Calculated properties

| crystal | space group | theory | directionally averaged hole effective mass (harmonic mean) [m0] | Rb₂Cd₂OSe₂–Rb₂Cd₂OS₂ mixing energy (C2/m endmembers as reference) [meV atom⁻¹] |
|---|---|---|---|---|
| Cd₂Rb₂OSeS | P1̄, no. 2 | r2SCAN | 0.770 | 2.093 |